First-principles data

With r2SCAN, we obtain for hexagonal Ta2Mn3Sn in P63/mmc, No. 194 an ω_p of 1.47 eV, a √⟨v_F²⟩ of 1.61 ×10⁵ m/s, a resistivity–mean free path product (ρλ) of 39.0 ×10⁻¹⁶ Ω m², a lowest Drude plasma frequency of 1.46 eV, a highest plasma frequency ω_p in any direction of 1.49 eV and a ρλ product along the best axis of 37.8 ×10⁻¹⁶ Ω m². Calculations on CsFePO4·6H2O in P1 with r2SCAN+U yield an occupation n_3p per P atom of 1.1, a P 3p-band center vs. VBM (occupied states) of -6.20 eV, an occupation n_2p per O atom of 5.1 and an O 2p-band center vs. VBM (occupied states) of -5.00 eV. With r2SCAN, we obtain for orthorhombic ErNiAl4 in Cmcm, No. 63 an optical absorption per unit volume of a small spherical particle in water between 400 and 700 nm of 12 μm²/μm³ and an optical absorption per unit volume of a small spherical particle in water between 700 and 1350 nm of 4.6 μm²/μm³. Calculations on orthorhombic TcAl6 in Cmcm, No. 63 with r2SCAN yield a stiffness matrix element C44 of 67.5 GPa, a stiffness matrix element C55 of 61.5 GPa and a stiffness matrix element C66 of 81.6 GPa.